DFT results

Q: What does DFT-PBE give for NbZr2HfSi4 [#47]?
A: The V/N is 17.5 Å³/atom.